First-principles data

When cubic zinc-blende ZnO with Ce substituted on 4.17% of the cation sites and 4.17% of the cation sites left vacant for charge compensation (fully relaxed Zn₄₄Ce₂O₄₈ supercell, one special quasi-random structure) is calculated with r²SCAN+rVV10, the average Bader charge per Zn atom is 1.28 e, the average Bader charge per Ce atom is 2.36 e and the average Bader charge per O atom is -1.27 e.
We ran r²SCAN+rVV10 on perovskite BaTiO3 with 2 Y for Ba and 2 Al for Ti in 8 formula units (one quasi-random cell, stress-free) (remark: not checked against measurements) and found that its energy measured from the phase-separated perovskites 0.75 BaTiO₃ + 0.25 YAlO₃ is 336.6 meV per formula unit.
We ran r2SCAN on a Ga atom (neighbours O at 1.82, 1.82, 1.85, 2.10 and 2.19 Å; nearest metal Ga at 2.94 Å; 2.52 Å from the defect) at interstitial H (charge +1; as a hydroxyl; nearest metals Ga at 2.5 Å, Ga at 2.5 Å, Ga at 2.6 Å, Ga at 2.8 Å and Ga at 2.8 Å) in amorphous Ga₂O₃ (remark: not checked against measurements; a learned potential made the glass; without the cell's charged background, about 0.2 eV higher per unit of positive charge; with the core hole its sign may differ) and found that its initial-state Ga 1s core-level binding energy shift relative to the Ga average in the defect-free film is 0.09 eV and its initial-state Ga 1s core-level binding energy shift relative to the same atom in the defect-free structure is 0.24 eV.
We ran r²SCAN+rVV10 on the band of the bend of OH bonded to Si (mixed with the Si-O stretch of OH bonded to Si; motion of the slab's own bonds; one mode per cell) at the reacting site before the step O-H* + Hf(NEtMe)4 → O-Hf(NEtMe)3* + HNEtMe on α-cristobalite SiO2(101) with 4.9 single silanols per nm² (1.6 nm² cell) and found that its weight of the assigned motion in the band is 61 %.
When Hf migration by the vacancy mechanism in TiSi2 (Cmcm) (on Ti's site, paired with a vacancy of Ti, axes a < c < b, rich limits set by the pure elements or spontaneous vacancies, ignoring other compounds) is calculated with RPBE on r²SCAN geometries (remark: the same calculation in r2SCAN missed its lab check; diffusion in real samples may be far faster), the activation energy of diffusion with equilibrium vacancies, Ti-rich is 7.50 eV and the activation energy of diffusion with equilibrium vacancies, Si-rich is 6.12 eV.
We ran r²SCAN+rVV10 on an isolated Pd adatom at a close-packed step edge of V(110) (remark: this method missed its lab check on barriers) and found that its terrace hopping barrier, upper terrace is 0.373 eV, its E_a for hopping along the step foot is 0.372 eV, its descent saddle-point energy for the hop mechanism, relative to the upper-edge adsorption site is 1.381 eV, its additional step-edge barrier for hopping down, taken as descent saddle energy minus terrace saddle energy is 1.199 eV, its step-descent barrier by exchange, from the upper step edge is 0.241 eV and its Schwoebel barrier for exchange at the step edge (descent saddle less terrace saddle) is 0.059 eV.
We ran HISS on carbon substituting for oxygen together with added hydrogen near the amorphous HfO₂/amorphous InGaZnO₄ interface (d_int = 6.7 Å (in a-InGaZnO₄, from interface #1)) (remark: one site in one model; a nearby site is lower; a lower state of another sort isn't counted; includes a wider rearrangement of the stack; the passivant doesn't stay bonded at the defect; an unsure charge correction; its depth differs with its charge; not checked against measurements) and found that its detachment energy of hydrogen as a free atom, with the charge state staying at +3 is 4.76 eV.
When the F_O defect in amorphous InGaZnO₄ with a low mass density of 4.75 g cm⁻³ (at an O site with original In–O bond lengths of 2.11, 2.14 and 2.26 Å) is calculated with HISS (remark: a learned potential made the glass; not checked against measurements; one site in one model), the Fermi level, counted upwards from the conduction band minimum, at which the ion takes two electrons and parts into a neutral O vacancy and a distant ion (charge +1) is -0.04 eV.
When Si₂H₆* + Br* ⟶ SiH₃SiH₂* + HBr* over the Si-terminated tetragonal-phase MoSi₂(112) slab precovered with 6.5 Br atoms per nm² (1.24 nm² surface supercell) is calculated with harmonic transition-state theory on r²SCAN+rVV10//rev-vdW-DF2 (remark: the same calculation in rev-vdW-DF2 missed its lab check on clean surfaces' barriers; the surface itself rearranges; the layer rearranges into a higher form than its reference, and a lower one may exist; the layer has a lower arrangement that the search missed; the barrier may be too high, as the path starts above the reactants' lowest state), the 300 °C reverse rate constant per site at unit coverages, log10(k/s⁻¹) is 2.2.
When a surface Hf atom (bonded to 6 O, and to O of the adsorbate; 1.9 Å below the adsorbate-free surface's top heavy atom; one of 2 alike) beside the adsorbed product of the step W(CO)6 → W(CO)5* + CO on hydroxylated monoclinic HfO2(-111), with 2.3 terminal OH and 2.3 bridging OH per nm² (coverage 0.76 per nm²) is calculated with r²SCAN on r²SCAN+rVV10 geometries (remark: the product may have lower forms), the Hf Bader charge (ground state) is 2.65 e, the Hf Bader charge (core-hole state, incl. hole charge) is 2.78 e and the initial-state ΔBE(Hf 4f7/2) range across like atoms (max − min) is 0.09 eV.
We ran RPBE on Ga_1 on Fe(100) and found that its energy change when the adatom swaps with a surface atom is 0.206 eV.
When the aqueous cleavage of the Si-O bond of Si(OH)-O at a bridgehead of the cage Si(OSiH2O)3SiH (a cluster model of SiO2) by water (helped by H3PO4) (3 further explicit waters, etchant at 1 mol/L, associative path) is calculated with r²SCAN-D4/SMD//B3LYP-D4 (remark: this method missed its lab check), the free energy of activation ΔG_act (25 °C, max. rise from reactants or any prior minimum) is 75.1 kJ/mol and the log10 of the reaction rate per bond in 1/s from the Eyring equation at 25 °C with 1 M etchant is -0.4.
We ran CCSD(T)//ωB97X-D3(BJ) on the unimolecular decomposition of C₂F₅CH=CH₂ to CF₃CFCHCH₂ + F in the gas phase (parent molecule: 3,3,4,4,4-pentafluoro-1-butene) (remark: not checked against measurements) and found that its bond strength (BDE, 0 K) is 4.46 eV.
When a shorted capacitor of polar (Pca21) Hf0.5Zr0.5O2 (001) between Mo(110) electrodes (8 cation planes thick, ordered alloy, bcc Mo strained to fit the film, abrupt single-domain model, polarization counted from cubic fluorite, with Sr in place of all the outermost cations and 1 O removed for each outermost cation at its top interface, at the top electrode) is calculated with TASK on r²SCAN+rVV10 geometries (remark: the same calculation in r2SCAN+rVV10 missed its lab check; includes any change in the interface's bonding), the electron barrier change ΔΦ_n upon polarization switching (away from the electrode minus toward it) is -0.32 eV.
When the N_O–Nb_Sn center in tetragonal rutile SnO₂ (energetically preferred configuration in each charge state) is calculated with DD-r²SCAN (remark: not checked against measurements), the algebraically smallest eigenvalue of P_ij, the elastic dipole tensor, in the 0 charge state (positive if the crystal expands) is -1.1 eV, the P_2 (q = 0), elastic dipole tensor eigenvalue with P_1 ≤ P_2 ≤ P_3 (positive for expansion) is -0.2 eV and the highest principal component of the elastic dipole tensor, P_max (charge state 0, positive for expansion of the host) is 2.7 eV.
We ran rev-vdW-DF2 on NiCp(NO) adsorbed on Si-terminated NiSi2(111) precovered with 7.8 Cl per nm² (1.15 nm² surface supercell) (remark: this method missed its lab check on clean surfaces; an adsorbed state may be short-lived; it binds differently on the clean surface) and found that its change in adsorption energy relative to the clean surface (positive = weaker binding) is 1.22 eV.
When the 180° polarization domain wall on the (010) plane of orthorhombic ZrO₂ (space group No. 29, Pca2_1) (locally Pbca wall with reversed tetragonal distortion and in-register polar layers, strained +1.5% along a and 0% along b) is calculated with LDA on r²SCAN+rVV10 geometries (remark: not checked against measurements), the E_DW is -17.8 mJ/m².
We ran r²SCAN+rVV10 on the band of the O-H stretch of hydrogen-bonded OH bonded to Si (the higher in wavenumber of 2 such; 2 modes per cell) at the reacting site after the step O-H* + Hf(NMe2)4 → O-Hf(NMe2)3* + HNMe2 on β-Si₃N₄(0001) with 6.0 OH/nm² and 6.0 NH/nm² (1.5 nm² supercell) (remark: the product may have lower forms) and found that its mean bond distance of the stretching bonds is 0.976 Å, its interatomic force constant along the bond axis, from the Cartesian Hessian is 42.1 eV/Å² and its H-bond length d(H···N) is 1.95 Å.
When PdSi (palladium silicide) (Pnma) is calculated with r2SCAN (remark: not checked against measurements), the ballistic conductance per cross-sectional area of the bulk crystal for [100] transport at room temperature is 0.605 ×10¹⁵ S/m².
We ran HSE06 on Mg on Al's site next to Mg on Al's site in θ-Al2O3 (C2/m) (charge +1, spin 3/2, on the Al site with 4 O at a mean 1.77 Å and the Al site with 6 O at a mean 1.93 Å, about C1 symmetry, nucleus: O with 2 Al at 1.82 to 1.92 Å and 1 Mg at 1.93 Å, 2.97 Å from the atom with the most spin) and found that its N_p↑ − N_p↓ in the atom's PAW sphere is 0.525 electrons.
When a Zn atom (neighbours O at 2.01, 2.02, 2.03, 2.08 and 2.44 Å; nearest metal Zn at 2.79 Å) in amorphous In-Ga-Zn-O (In:Ga:Zn = 10:1:1) (defect-free, melt-quenched sample 6) is calculated with r2SCAN (remark: not checked against measurements; a learned potential made the glass), the initial-state Zn 1s core-level binding energy shift relative to the Zn average in the defect-free film is -0.01 eV.
When an O atom (bonded to 1 Ga and 2 Zn; 3.75 Å from the defect) at an O vacancy (charge +2; the missing O was bonded to 2 Ga and 1 Zn; nearest metals Zn at 2.0 Å, Ga at 2.4 Å, Ga at 3.0 Å, Zn at 3.5 Å and In at 3.6 Å) in amorphous In-Ga-Zn-O (In:Ga:Zn = 1:4:1) is calculated with LAK on r²SCAN geometries (remark: such values missed their lab check; a learned potential made the glass), the ¹⁷O quadrupolar coupling constant C_Q is 4.32 MHz.
When an O atom (bonded to 1 In, 2 Ga and 1 Zn; 3.05 Å from the defect) at an O vacancy holding one H (charge -1; as H on metal; the missing O was bonded to 1 In, 1 Ga and 2 Zn; nearest metals Zn at 1.8 Å, Zn at 1.9 Å, Ga at 2.1 Å, In at 2.4 Å and In at 3.4 Å) in amorphous In-Ga-Zn oxide (In:Ga:Zn = 2:3:1) is calculated with HSE06 on r²SCAN geometries (remark: such values missed their lab check; a learned potential made the glass; metals trap two of the electrons, and in HSE06 such forms are almost never as stable as charge +1), the ¹⁷O quadrupolar coupling constant C_Q is 4.50 MHz.
When the third intermediate in the aqueous cleavage of the Si-O bond of Si(CF3)(OH)2-OSiH3 (a cluster model of a low-k film or a silane's monolayer) by water (helped by H3PO4) (3 further explicit waters, etchant at 1 mol/L, associative path; at this point: adduct) is calculated with ωB97M-V/SMD//B3LYP-D4, the Wiberg bond index of the Si–O bond to the leaving group is 0.36, the IAO partial charge of the central Si is 1.74 e and the IAO charge on the leaving O is -0.84 e.
When the N_P–S_P center in cubic InP (F4̄3m) (charge +1, Cs symmetry, atom: the defect's N, with 4 In as neighbours) is calculated with r2SCAN, the Einstein frequency along the stiffest axis (all other atoms fixed) is 447 cm^-1, the Einstein wavenumber along the intermediate principal axis (all other atoms fixed) is 424 cm^-1 and the Einstein-oscillator wavenumber ν̃_E for one atom vibrating along its axis of smallest force constant in an otherwise rigid lattice is 407 cm^-1.
When the point defect Be_Bi in alpha-Bi₂Se₃ is calculated with DD-RSH-CAM (remark: spin-orbit coupling matters here, and is left out; a charge may not be stable; this method missed its lab check), the (+/−) thermodynamic transition level above the valence band edge is 0.04 eV and the (+/−) thermodynamic transition level below the conduction band edge is 0.71 eV.
We ran LAK on r²SCAN geometries on an O atom (bonded to 2 In and 1 Ga; 3.65 Å from the defect) at an O vacancy (charge 0; the missing O was bonded to 4 In; nearest metals In at 1.7 Å, In at 2.2 Å, In at 2.4 Å, In at 2.8 Å and In at 3.3 Å) in amorphous indium-gallium oxide (3:1 In:Ga) (remark: such values missed their lab check; a learned potential made the glass; it may ionize in a larger cell) and found that its ¹⁷O quadrupolar coupling constant C_Q is 4.99 MHz.
We ran r2SCAN on substitutional Ge on the Ti site in amorphous TiSi (arithmetic mean over sites) (remark: not checked against measurements; a learned potential made the glass; some hops differ from the host atom's; sites were chosen for an easy hop of the host's atom) and found that its binding energy of the solute–V_Ti pair at neighbouring sites (positive = bound) is -0.47 eV.
We ran r²SCAN with a full core hole on an O atom (neighbours Ga at 1.88 Å (which has 4 O), Ga at 1.95 Å (3 O), Zn at 2.01 Å (5 O), In at 2.32 Å (5 O); 2.52 Å from the defect) at an O vacancy (charge 0; the missing O was bonded to 2 In, 1 Ga and 1 Zn; nearest metals Zn at 1.5 Å, Ga at 1.7 Å, In at 2.2 Å, In at 2.7 Å and In at 3.2 Å) in amorphous In-Ga-Zn oxide (In:Ga:Zn = 3:2:1) (1 eV broadening, energy scale calibrated to ZnO's measured peak) (remark: not checked against measurements; a learned potential made the glass) and found that its O K-edge XANES peak height (absolute cross section, peak 1 of 2) is 1.16 Mb and its cross section at the 2nd of 2 maxima in the O K-edge NEXAFS is 0.69 Mb.
We ran r2SCAN on an O atom (bonded to 1 Ga and 2 Zn; 2.75 Å from the defect) at interstitial H (charge -1; as H on metal; nearest metals Zn at 1.7 Å, Zn at 1.8 Å, Zn at 2.7 Å, Zn at 3.0 Å and Zn at 3.3 Å) in amorphous gallium-zinc oxide (1:2 Ga:Zn) (remark: not checked against measurements; a learned potential made the glass; usually not the lowest form at this charge; includes a lasting rearrangement of the glass; without the cell's charged background, about 0.2 eV higher per unit of positive charge; with the core hole its sign may differ) and found that its initial-state O 1s core-level binding energy shift relative to the O average in the defect-free film is -0.47 eV and its initial-state O 1s core-level binding energy shift relative to the same atom in the defect-free structure is -0.07 eV.
We ran r2SCAN on the W_Mo–F_Mo pair (with F off-center) in Mo (Im3̄m) (separated by 4.17 Å, their lattice sites by 3.15 Å, no host atom adjacent to both, 5 Mo around F, 108-site supercell) and found that its V_rel(pair) − ΣV_rel(isolated defects) is 0.0 Å³, its max. displacement of a matrix atom is 0.08 Å, its partial charge on tungsten from Bader analysis is -0.24 e, its d_min(W-Mo) is 2.72 Å, its off-centre shift of tungsten relative to its lattice site is 0.04 Å and its partial charge on fluorine from Bader analysis is -0.79 e.
When the recoil ejection of H from the surface of H-modified Si(100) (1.7 H atoms/nm² added to the clean p(2×2) buckled-dimer surface) (single trajectory, topmost H bonded to 1 surface Si atom and given 3.689 eV of kinetic energy along the outward normal, 1.18 nm² supercell, T = 0 K) is calculated with r²SCAN molecular dynamics, the ΔPE at 2.14 fs is 1.10 eV, the ΔPE at 4.95 fs is 2.46 eV, the ΔPE at 9.16 fs is 3.10 eV and the ΔPE at 15.16 fs is 3.36 eV.